Simulation summary

Formula, Case, Functional, Ru-O bond distance [Å], Shortest Ru-Ru bond distance [Å], max. Ru-Ru bond distance [Å], Substrate–adsorbate bond distance d(Ru–N) [Å]
0.25 ML O(hcp)/Ru(0001)-(2×2), "surface Ru atom (bonded to O and 9 Ru, and to N of the adsorbate; 1.1 Å below the adsorbate-free surface's top heavy atom; one of 2 alike) beside intact adsorbed NH, coverage 0.99 × 10¹⁴ cm⁻²", r2SCAN+rVV10, 2.04, 2.61, 2.84, 2.00